Computed values

Calculations on the reaction [C5H7O2]* + Hf(MeCp)2Me2 → Me* + [C5H7O2]Hf(MeCp)2Me* (Hf(MeCp)2Me2 = dimethylbis(methylcyclopentadienyl)hafnium) at a full inhibitor layer of acetylacetone (enol) (bound by Hacac + OH* → C5H7O2* + H2O; 3.3 per nm²), less one molecule per cell, on amorphous HfO2 with 6.7 OH per nm² (1.19 nm² cell, gas at 10 Pa) with transition-state theory on r2SCAN+rVV10 (remark: not checked against measurements; an unconfirmed saddle; one patch of a glass that a learned potential made; with estimated vibrations) yield a log10 A (s⁻¹), reaction from the adsorbed state, 250 °C of 11.3 and a log k (base 10, k in s⁻¹) for the surface reaction from the adsorbed state at 250 °C of -8.8.